Calculated properties

At the HSE06 level, rhodium at the niobium position (Rh_Nb) in zeta-Nb2O5 (remark: this charge state isn't settled) shows a shortest Rh–O bond length, q = +4 of 1.74 angstrom, a Rh off-site displacement, q = +4 of 0.62 angstrom, a shortest Rh–O bond length, q = +1 of 1.75 angstrom, a Rh off-site displacement, q = +1 of 0.21 angstrom, a shortest Rh–O bond length, q = 0 of 1.75 angstrom and a Rh off-site displacement, q = 0 of 0.20 angstrom.